## one F atom on suspended 1H-WSe2 monolayer with a closest-spaced top–bottom pair of Se vacancies, at the TS for diffusion through the layer
r2SCAN+rVV10 results
remark: bonds of the sheet break open
highest harmonic wavenumber of the guest with the sheet frozen: 524 cm-1
frozen-sheet ν̃_harm of the 2nd highest guest mode: 244 cm-1
ν̃ of the 3rd highest guest mode (rigid sheet, harmonic, imaginary as negative): -151 cm-1

## one S atom on unsupported pristine monolayer WSe2 in the 1H phase, at the TS for diffusion through the layer
r2SCAN+rVV10 results
remark: bonds of the sheet break open; the guest pulls one of the sheet's atoms from its place; within the noise
harmonic vib. freq. of the guest (3rd highest, fixed host): 38 cm-1

## one Ar atom on free-standing monolayer 1H-MoS2 with a vacancy of one Mo and three of its S neighbours (cut from the upper face), at the TS for diffusion through the layer
r2SCAN+rVV10 results
remark: the defect has reconstructed, with an atom moved to another site
highest harmonic wavenumber of the guest with the sheet frozen: 240 cm-1
frozen-sheet ν̃_harm of the 2nd highest guest mode: 154 cm-1

## one Se atom on free-standing graphene with a divacancy whose 4 rim atoms each carry one H, at the TS for diffusion through the layer
r2SCAN+rVV10 results
remark: within the noise
harmonic vib. freq. of the guest (3rd highest, fixed host): 16 cm-1

## one N atom on suspended 1H-MoS2 monolayer with a closest-spaced top–bottom pair of S vacancies, at the TS for diffusion through the layer
r2SCAN+rVV10 results
remark: bonds of the sheet break open
highest harmonic wavenumber of the guest with the sheet frozen: 709 cm-1
frozen-sheet ν̃_harm of the 2nd highest guest mode: 687 cm-1
ν̃ of the 3rd highest guest mode (rigid sheet, harmonic, imaginary as negative): -293 cm-1